Computed values

a-InGaZnO4 (cooling rate 3 K/ps), O atom (bonded to 1 Ga and 2 Zn; 3.70 Å from the defect) at an O vacancy holding one H (charge -1; as H on metal; the missing O was bonded to 1 In and 2 Ga; nearest metals Ga at 1.6 Å, In at 1.6 Å, Ga at 2.2 Å, In at 3.1 Å and Ga at 3.6 Å) | r2SCAN meta-GGA (remark: such values missed their lab check; a learned potential made the glass; metals trap two of the electrons, and in HSE06 such forms are almost never as stable as charge +1) | NQCC C_Q for ¹⁷O: 5.05 MHz | quadrupolar asymmetry: 0.30